Computed values

We ran RPBE//rev-vdW-DF2 on the dissociation of Si(CH$_3$)$_3$(OC(CH$_3$)(CHC(CH$_3$)(O)))* into acac* and Si(CH$_3$)$_3$* on the Ru(0001) surface (acac: acetylacetonate) (remark: the reactant is unbound in this method, so this means little) and found that its transition-state energy relative to the adsorbed reactant is 1.32 eV.

We ran rev-vdW-DF2 on the reaction CH2C* → CHC* + H* on Mo(110) (remark: this method missed its lab check; the saddle is mainly another motion than the bond's breaking) and found that its transition-state energy relative to the adsorbed reactant is 0.10 eV.